Calculated properties

aqueous-phase Si–C bond cleavage by H2O in a Si(CH3)(OH)2-CH3 cluster model of low-k organosilicate glass, 3 further explicit waters, in pure water, an alternative to the lowest path found, direct path with no adduct
functional: LC-ωPBE-D3(BJ)/SMD//B3LYP-D4
remark: this method missed its lab check
Gibbs free energy of activation ΔG‡ at 25 °C for the greatest climb from the reactants or any previously reached minimum: 220.4 kJ mol⁻¹

Sb on Ti's site in amorphous Ti35Al15N50, mean over sites
functional: RPBE on r2SCAN geometries
remark: not checked against measurements; a learned potential made the glass
energy of substitution with Sb and Ti chemical potentials taken from the bulk elements: 4.27 eV

amorphous In-Ga-Zn oxide (In:Ga:Zn = 1:2:1), Ga atom (bonded to 4 O; 3.04 Å from the defect) at an O vacancy (charge +2; the missing O was bonded to 2 Ga and 1 Zn; nearest metals Zn at 2.1 Å, Ga at 2.3 Å, Ga at 2.9 Å, Ga at 3.0 Å and Zn at 3.7 Å)
functional: r2SCAN meta-GGA
remark: such values missed their lab check; a learned potential made the glass
C_Q(⁷¹Ga): 31.9 MHz
EFG tensor asymmetry: 0.24

SiH3CH3/PtSi(011) (b < a < c setting, Si-terminated) with 6.3 Cl/nm² preadsorbed, 1.58 nm² cell
functional: rev-vdW-DF2
remark: the surface itself rearranges
intramolecular C–H bond length of the adsorbed species: 1.10 Å
intramolecular C–Si bond length of the adsorbed species: 1.88 Å
max. Si-H bond length (adsorbate): 1.50 Å

CH3 on Mo(321) with preadsorbed ethylbenzene (1.2 molecules/nm²), 1.67 nm² cell, PhEt: ethylbenzene
functional: r2SCAN+rVV10//rev-vdW-DF2
remark: the same calculation in rev-vdW-DF2 missed its lab check on clean surfaces; the clean surface's cell may differ in width
adsorption energy relative to that on the clean surface (positive = destabilized): 0.03 eV

baddeleyite-type HfO2, C-Y pair (C_O–Y_Hf), in its lowest form at each charge
functional: DD-r2SCAN
remark: not checked against measurements
relaxation volume (charge state +3, electron reservoir at the VBM): 5.6 Å^3
ΔV_rel (q = +3, EF = EC): 9.4 Å^3
dE_f/dε_∥ ((001) biaxial strain, tension positive, charge state +3, EF = E_VBM): -227 meV/%
∂E_form/∂ε for [100] uniaxial loading with free lateral relaxation, tensile strain positive, charge +3, Fermi energy at the VBM: 12 meV/%

low-cristobalite SiO2 (101) facet terminated by single silanols at 4.9/nm², surface O atom (bonded to Si, and to Sb of the adsorbate; 0.3 Å below the adsorbate-free surface's top heavy atom) beside the adsorbed product of the step O-SbCl2* + H2S → O-SbCl(SH)* + HCl (earlier: SbCl3 binds at O-H and loses Cl as HCl), coverage 0.61 per nm²
functional: r2SCAN on r2SCAN+rVV10 geometries
remark: the product may have lower forms; less sure, as electrons probably drifted into a level that the hole pulls down
Bader charge of O with the core hole (hole charge included): -0.85 e

a-InGaZnO4 at a low density of 4.75 g/cm³, O atom (bonded to 1 In, 1 Ga and 1 Zn; 3.04 Å from the defect) at an O vacancy holding one H (charge -1; as H on metal; the missing O was bonded to 2 In, 1 Ga and 1 Zn; nearest metals In at 1.7 Å, Ga at 2.0 Å, In at 2.4 Å, Zn at 2.7 Å and Zn at 3.4 Å)
functional: HSE06 on r2SCAN geometries
remark: such values missed their lab check; a learned potential made the glass; it may ionize in a larger cell; metals trap two of the electrons, and in HSE06 such forms are almost never as stable as charge +1
¹⁷O C_Q: 5.96 MHz

an α-In2Se3-type monolayer of AlInTe3 (Te-Al-Te-In-Te from the bottom), the polar form is the one with its fourfold metal below, in a form with the polarity reversed, on its own relaxed lattice
functional: r2SCAN meta-GGA
remark: not checked against measurements
energy relative to the polar phase: 59.58 meV per 5-atom cell

GaSb [F-43m], silicon on the antimony sublattice at the Sb-core 90° Shockley partial dislocation, Burgers vector 1/6⟨112⟩, line along ⟨110⟩, glide plane (111), core structure: glide set, with the double-period reconstruction, one defect per 17.3 Å of line
functional: r2SCAN meta-GGA
remark: this method missed its lab check in Si; includes the potential of a charged line, which depends on the cell
segregation energy to the dislocation for charge state -1, sign chosen so that positive means attraction: 0.37 eV

wurtzite AlN [P63mc], Cd on Al's site, charge +1, spin 1, about C1 symmetry, nucleus: Al with 4 N at 1.87 to 1.91 Å, 1.91 Å from the atom with the most spin
functional: DD-PBE0 on HSE06 geometries
²⁷Al CQ: 5.32 MHz
N↑ − N↓ in the atom's Voronoi cell: -0.003 electrons

Ta_Zn-doped Zn2SnO4 (P4122) at 6.25% site fraction, 1.5×10²¹ Ta/cm³, periodic array of neutral dopants, site beside 6 O, at the undoped r2SCAN lattice, site symmetry 1, no spin-orbit coupling
functional: TASK on r2SCAN geometries
remark: not checked against measurements; its carriers are neither clearly free nor bound
calculated mean energy of the lowest majority-channel dopant-induced gap band relative to the valence-band maximum: 0.12 eV
calculated bottom of the lowest majority-spin impurity band in the gap, above the valence band edge: 0.02 eV
calculated E_top − E_VBM of the lowest majority-spin in-gap impurity band: 0.23 eV
degree of filling of the lowest majority-spin impurity band in the forbidden gap: 100 %
PDOS weight on Ta of the lowest majority-spin in-gap impurity state: 1 %
Ta-neighbor share of the lowest majority-spin in-gap impurity band: 7 %

bare Co(0001), C atom (bonded to 3 H and N; one of 6 alike) of intact adsorbed SiH(NMe2)3, coverage 1.19 per nm²
functional: RPBE ΔSCF on r2SCAN+rVV10 geometries
remark: its lab check passed, but had no case like this; at best metastable, as a reacted form is lower; the hole is probably overscreened in this small cell
binding energy of the C 1s photoemission line (zero at the Fermi level, calibrated using one measured line): 285.99 eV

amorphous In-Zn mixed oxide with a molar In-to-Zn ratio of 1:1, H atom (neighbours Zn at 1.68 Å (which has 3 O), In at 2.04 Å (5 O); nearest O at 2.72 and 2.87 Å) at an O vacancy holding one H (charge 0; as H on metal; the missing O was bonded to 2 In and 1 Zn; nearest metals Zn at 1.9 Å, In at 2.1 Å, In at 2.9 Å, In at 3.2 Å and In at 3.4 Å)
functional: HSE06 on r2SCAN geometries
remark: not checked against measurements; a learned potential made the glass; it may ionize in a larger cell; this form is never the stable one in HSE06
Fermi contact term of the ¹H hyperfine interaction: 47 MHz
principal ¹H hyperfine coupling constant of least magnitude: 43.6 MHz
A_mid(¹H) (hyperfine principal value of intermediate magnitude): 43.8 MHz
A_max(¹H) (hyperfine principal value of largest magnitude): 53.5 MHz

1.56 at.% V-substituted Ge (Fd-3m, impurity density 6.8×10²⁰ cm⁻³), periodic array of neutral dopants, at the undoped r2SCAN lattice, no spin-orbit coupling, conduction band edge taken at L
functional: TASK on r2SCAN geometries
remark: the same calculation in HSE06 missed its lab check; the band edge that is followed isn't the host's outermost in this method
calculated Eg(charged) − Eg(neutral) for the undoped host with as many holes in jellium: 0.008 eV

a free-standing (111) film of 6 cation layers cut from polar orthorhombic (Pca21) HfO2, polar axis c, with 1 × (OH⁻ added on the positive face and H⁺ added on the negative face), doped with 2 La for Hf and 1 O vacancy per 45 Å² cell, dopants in the middle layers
functional: r2SCAN+rVV10
remark: not checked against measurements; sensitive to the arrangement of H; its sign can depend on which middle layer the dopants took
doping-induced change in the vacuum level difference (positive polar surface minus negative polar surface): -0.02 eV